First-principles data

## gas-phase dissociation MnEt(CO)5⁻ → MnEt(CO)4⁻ (rearranged) + CO
ωB97M-V//ωB97X-D3(BJ) results
remark: not checked against measurements
dissociation energy at 0 K: -0.03 eV

## gas-phase dissociation NiCl2(tmeda)⁻ (rearranged) → NiCl(tmeda) + Cl⁻, tmeda: tetramethylethylenediamine
ωB97M-V//ωB97X-D3(BJ) results
remark: not checked against measurements
dissociation energy at 0 K: 1.13 eV

## gas-phase dissociation Pt(CO)2(py)⁻ (in loosely held pieces) → Pt(CO)2⁻ + pyridine, py: pyridine
ωB97M-V//ωB97X-D3(BJ) results
remark: not checked against measurements
dissociation energy at 0 K: 0.37 eV

## gas-phase dissociation Pt(CO)2(NMe3)⁺ → Pt(CO)2⁺ + NMe3
ωB97M-V//ωB97X-D3(BJ) results
remark: not checked against measurements; far from the other functionals
dissociation energy at 0 K: 2.30 eV

## gas-phase dissociation MoCl5(py)⁺ → MoCl5 + pyridine⁺, py: pyridine
ωB97M-V//ωB97X-D3(BJ) results
remark: not checked against measurements; far from the other functionals
dissociation energy at 0 K: 1.51 eV

## gas-phase dissociation Y(iPr)Cl2⁺ → YCl2⁺ + iPr
ωB97M-V//ωB97X-D3(BJ) results
remark: not checked against measurements
dissociation energy at 0 K: 1.59 eV

## gas-phase dissociation Mn(OH)(Me-amd)⁻ → Mn(OH) + Me-amd⁻, Me-amd: N,N'-dimethylacetamidinato
ωB97M-V//ωB97X-D3(BJ) results
remark: not checked against measurements; spin-contaminated
dissociation energy at 0 K: 2.29 eV

## gas-phase dissociation ScCl3(py)⁻ → ScCl3⁻ + pyridine, py: pyridine
ωB97M-V//ωB97X-D3(BJ) results
remark: not checked against measurements
dissociation energy at 0 K: 1.25 eV

## the gas-phase dissociation WOCl4(py)⁺ → WOCl3(py) + Cl⁺, py: pyridine
ωB97M-V//ωB97X-D3(BJ) results
remark: not checked against measurements
dissociation energy at 0 K: 5.87 eV

## the gas-phase dissociation Pt(C2Me2)(CO)2⁻ → Pt(CO)2⁻ + MeC≡CMe, C2Me2: 2-butyne
ωB97M-V//ωB97X-D3(BJ) results
remark: not checked against measurements; more diffuse functions might bind the anion more; the ion is at best metastable
dissociation energy at 0 K: 0.39 eV

## gas-phase dissociation Co(CO)2(NO)(NCMe)⁻ (in loosely held pieces) → Co(CO)2(NCMe) + NO⁻, NCMe: acetonitrile
ωB97M-V//ωB97X-D3(BJ) results
remark: not checked against measurements; the ion may have a lower form; spin-contaminated
dissociation energy at 0 K: 2.47 eV

## gas-phase dissociation AlCl2(iPr-amd)⁺ → AlCl(iPr-amd)⁺ + Cl, iPr-amd: N,N'-diisopropylacetamidinato
ωB97M-V//ωB97X-D3(BJ) results
remark: not checked against measurements
dissociation energy at 0 K: 2.67 eV

## gas-phase dissociation IrCp(CO)(thf)⁺ → IrCp(CO) + THF⁺, thf: tetrahydrofuran
ωB97M-V//ωB97X-D3(BJ) results
remark: not checked against measurements; a ground state's spin is unsure
dissociation energy at 0 K: 4.57 eV

## gas-phase dissociation GeCl3(hfac)⁺ → GeCl2(hfac) + Cl⁺, hfac: hexafluoroacetylacetonato
ωB97M-V//ωB97X-D3(BJ) results
remark: not checked against measurements
dissociation energy at 0 K: 6.12 eV

## gas-phase dissociation Te(NH2)(NHtBu)⁻ → Te(NH2) + NHtBu⁻
ωB97M-V//ωB97X-D3(BJ) results
remark: not checked against measurements
dissociation energy at 0 K: 1.62 eV

## the gas-phase dissociation TeMe(OtBu)⁺ → TeMe + OtBu⁺ (rearranged)
ωB97M-V//ωB97X-D3(BJ) results
remark: not checked against measurements
dissociation energy at 0 K: 0.51 eV

## gas-phase dissociation Co(acac)(C4H6)⁺ → Co(C4H6) + acac⁺ (rearranged), acac: acetylacetonato, ligand: butadiene
ωB97M-V//ωB97X-D3(BJ) results
remark: not checked against measurements; a ground state's spin is unsure
dissociation energy at 0 K: 6.23 eV

## gas-phase dissociation SbCl2(NEtMe)⁻ → SbCl2 + NEtMe⁻
ωB97M-V//ωB97X-D3(BJ) results
remark: not checked against measurements
dissociation energy at 0 K: 3.27 eV

## the gas-phase dissociation WF5(NiPr2)⁻ → WF4(NiPr2) + F⁻
ωB97M-V//ωB97X-D3(BJ) results
remark: not checked against measurements
dissociation energy at 0 K: 3.69 eV

## gas-phase dissociation Mg(NH2)(NHtBu)⁻ → Mg(NH2)⁻ + NHtBu
ωB97M-V//ωB97X-D3(BJ) results
remark: not checked against measurements
dissociation energy at 0 K: 2.45 eV

## the gas-phase dissociation La(NH2)(OiPr)2⁺ → La(NH2)(OiPr) + OiPr⁺ (rearranged)
ωB97M-V//ωB97X-D3(BJ) results
remark: not checked against measurements
dissociation energy at 0 K: 2.95 eV

## Mn(NH2)(CO)3⁺ → CO⁺ + Mn(NH2)(CO)2 (gas phase)
ωB97M-V//ωB97X-D3(BJ) results
remark: not checked against measurements; unsure, as CCSD(T) disagrees; a ground state's spin is unsure
dissociation energy at 0 K: 8.38 eV

## the gas-phase dissociation Mn(OH)(hfac)⁻ → Mn(OH) + hfac⁻, hfac: hexafluoroacetylacetonato
ωB97M-V//ωB97X-D3(BJ) results
remark: not checked against measurements; spin-contaminated
dissociation energy at 0 K: 2.76 eV

## gas-phase dissociation WO2(NEt2)2⁻ → WO2(NEt2)⁻ + NEt2
ωB97M-V//ωB97X-D3(BJ) results
remark: not checked against measurements
dissociation energy at 0 K: 2.66 eV